Simulation summary

formula & space group & system & method & calculated electronic band gap [eV] & experimental value \\
\hline
SnHgS2 & R3m, rhombohedral & - & HSE06@PBE & 1.0 & - \\
CSi2O6 & C222, orthorhombic & - & HSE06 & 7.7 & - \\
Ge2Si4C & Cm, monoclinic & -1% (010) biaxial strain & r²SCAN & 0.0 & - \\
Si5C4Ge & P3m1, trigonal & at p = 12 GPa & r²SCAN & 0.0 & - \\
CdAl2Se2Te2 & C2 & -1.5% biaxial strain in the (001) plane & HSE06@PBE & 2.3 & - \\
Ge5S4Se6 & P-3m1, trigonal & +2.4% (0001) biaxial strain & LDA & 0.0 & - \\
MnP-type nickel germanide & - & -1% axial strain in the [010] direction & PBE & 0.0 & - \\
In3Al5Sb8 & Cm, monoclinic & - & r²SCAN & 1.2 & - \\
NiCo2SiGe & P-6m2 & +3% biaxial strain in the (0001) plane & LDA & 0.0 & - \\
HfSnO4 & Cmmm, orthorhombic & +1% [001] uniaxial strain, lateral dimensions fixed & PBE0@PBE & 4.5 & - \\
PbSrTi2O6 & Amm2, orthorhombic & - & HSE06 & 3.8 & Pb0.5Sr0.5TiO3 (alloy): optical gap 3.55 eV (film) \\
alpha-aluminum trifluoride & - & - & HSE06@PBE & 10.3 & band gap 11.0 eV (approximate value) \\